{"compound": "Ag at the (11-23)[1-100] symmetric tilt grain boundary of hcp Ru", "system": "area per solute atom of 0.83 nm²", "method": "RPBE", "remark": "the same calculation in r2SCAN missed its lab check", "impurity segregation energy from substitutional solution in bulk ruthenium, energetically most favourable site (negative if bound) [eV]": -1.19}